First-principles data

When I trapped at a vacancy of Ti in TiAl3 in I4/mmm (I next to 3 Ti and 9 Al, one Al atom moved from its own site to a site of Ti) is calculated with r2SCAN, the partial charge on iodine from Bader analysis is -1.24 e and the volume of the I atom's Bader basin is 27.6 Å3.

We ran r2SCAN on interstitial I (I_i) diffusion in Ni3Si in #221 (I on a Si site with the Si atom pushed out at rest, highest saddle for 3D diffusion, I coordinated by 8 Ni and 2 Si, host Ni displaced from lattice sites) and found that its partial charge on iodine from Bader analysis is -0.21 e and its volume of the I atom's Bader basin is 17.2 Å3.